Computed values

TASK predicts that a Si dangling bond (backed by two Si and one O) with P in place of the Si near the interface of HfO2/SiO2 on Si(001) (0.6 Å into the silicon from its upper (001) interface with SiO2 (interface 1)) (remark: one site in one model; shallow levels aren't counted) has a most stable charge state over the full Si bandgap of 0.00 e.

PBEsol predicts that CuTi5Sb3 (space group P63/mcm) (crystal structure from r2SCAN) has a G/A (ballistic) across (0001) of 0.471 ×10¹⁵ S/m², a G/A (ballistic) across (10-10) of 0.244 ×10¹⁵ S/m², a G/A (ballistic) across (11-20) of 0.247 ×10¹⁵ S/m² and a G/A (ballistic) across (10-11) of 0.411 ×10¹⁵ S/m².

r2SCAN+rVV10 gives an antiparallel bilayer of MoSe2 on WSe2 sliding from AbA BaB to AbA CbC stacking (stacking notation starts at the bottom, capitals mark anions, common in-plane lattice imposed on the layers) (remark: not checked against measurements) a sliding energy barrier from AbA BaB stacking of 25.41 meV per unit cell, an interlayer slip barrier per unit area from the AbA BaB-stacked structure of 2.690 meV Å⁻², a sliding energy barrier from AbA CbC stacking of 3.97 meV per unit cell and a peak shear stress between the layers on leaving the AbA BaB registry of 563 MPa.

r2SCAN predicts that a Ga atom (bonded to 4 O; 2.70 Å from the defect) at an O vacancy holding one H (charge +1; as H on metal; the missing O was bonded to 2 Ga and 1 Zn; nearest metals Ga at 1.8 Å, Zn at 2.0 Å, Ga at 2.7 Å, Zn at 3.1 Å and Zn at 3.6 Å) in amorphous InGaZnO4 of low density (5.24 g/cm³) (remark: such values missed their lab check; a learned potential made the glass) has a ⁷¹Ga quadrupolar coupling constant C_Q of 31.1 MHz and a quadrupole asymmetry parameter η of 0.82.

rev-vdW-DF2 gives Ni(CH3C(CH2)CH3)(tmeda)Cl adsorbed on Al/Ni-terminated NiAl(110) (tmeda: tetramethylethylenediamine) a net Bader charge of the adsorbate of -0.10 e, an adsorption-induced work function shift Δφ for a surface area of 1.64 nm² per adsorbate of -1.40 eV and a highest harmonic vibrational frequency of the adsorbate of 3066 cm^-1.

ωB97X-D3(BJ) gives gaseous V(NH2)4⁺ (singlet, cation of: tetraamidovanadium) a zero-point vibrational energy of 2.786 eV.

r2SCAN+rVV10 predicts that polar orthorhombic Hf0.75Zr0.25O2 (space group Pca2₁) (cell relaxed to zero stress, single Hf24Zr8O64 SQS, all units switched together via the tetragonal structure) has an average relative displacement of anions and cations on polarization reversal of 0.573 Å and an effective anion charge averaged over the switching path of -1.95 e.

r2SCAN gives an O atom (bonded to 1 In, 1 Ga and 1 Zn at 1.84 to 2.22 Å) in non-crystalline In–Ga–Zn oxide with [In]:[Ga]:[Zn] = 1:3:2 (defect-free quenched configuration #3) (remark: such values missed their lab check; a learned potential made the glass) an oxygen-17 quadrupolar coupling C_Q of 4.95 MHz and a quadrupole asymmetry parameter η of 0.52.

r2SCAN gives an O atom (bonded to 2 Ga and 2 Zn; 3.64 Å from the defect) at an O vacancy holding one H (charge -1; as H on metal; the missing O was bonded to 1 In and 2 Zn; nearest metals Zn at 1.6 Å, Zn at 1.9 Å, In at 2.0 Å, Zn at 3.0 Å and Zn at 3.1 Å) in non-crystalline In–Ga–Zn oxide with [In]:[Ga]:[Zn] = 1:1:2 (remark: such values missed their lab check; a learned potential made the glass; it may ionize in a larger cell; metals trap two of the electrons, and in HSE06 such forms are almost never as stable as charge +1) an oxygen-17 quadrupolar coupling C_Q of 4.98 MHz and a quadrupole asymmetry parameter η of 0.21.

binary-encounter-Bethe (BEB) theory on Hartree-Fock orbitals with an ωB97M-V threshold gives gaseous Zn(SiMe3)2 (name: bis(trimethylsilyl)zinc) (remark: not checked against measurements) a maximum total ionisation cross section by electron impact of 27.8 Å² and an E(σ_max) for electron-impact ionization of 68 eV.

r2SCAN gives O vacancy in amorphous In–Ga–Zn–O with a cation ratio In:Ga:Zn of 3:2:1 (average of O sites with first-shell composition In3Ga1) (remark: a learned potential made the glass; not checked against measurements) a ΔE vs the average O site for the +2 charge state of -0.04 eV.

LDA predicts that polar orthorhombic (Pca21) HfO2 ((001) film at +3% biaxial strain, uniform polarization reversal with oxygen crossing the cation planes, through Pbcm) (remark: the same calculation in r2SCAN+rVV10 missed its lab check; real films switch at far lower fields) has a homogeneous-switching coercive field from the path's steepest slope, forward of 15.9 MV/cm and an ideal coercive field from the steepest point of the switching energy profile, backward of 15.9 MV/cm.

scalar-relativistic r2SCAN gives an isolated pair of neutral Al and P atoms (lowest electronic state found, spin-unrestricted) an excess of α over β electrons at an interatomic distance of 2 Å of 2.

r2SCAN+rVV10 predicts that an inhibitor layer of ethanethiol (bound by EtSH → C2H5S* + ½ H2) on bare Mo(110) (1.54 nm² cell) (remark: this method missed its lab check on layers' densities and losses) has a reaction energy per added molecule from 5.2 to 5.9 per nm² of -2.02 eV and a reaction energy per added molecule from 5.9 to 6.5 per nm² of -0.84 eV.

PBEsol gives the 8-formula-unit anatase TiO2 cell containing 2 Nd_Ti and 1 oxygen vacancy (V_O) (lowest-energy configuration found, zero stress, space group P1, axes of the ideal anatase cell with a ≤ b) (remark: the same calculation in PBEsol on the r2SCAN+rVV10 structure missed its lab check; the anatase cell is probably only metastable; the anatase cell is partly reconstructed) an ε∞ along a of 5.18, a bb component of the electronic dielectric tensor of 4.78 and a high-frequency dielectric constant along c of 4.92.

scalar-relativistic PBE0 gives an isolated S⁰–Sr⁰ atom pair (for the lowest-energy unrestricted determinant found) (remark: unlike r2SCAN's) an excess of α over β electrons at an interatomic distance of 1.2 Å of 0.00.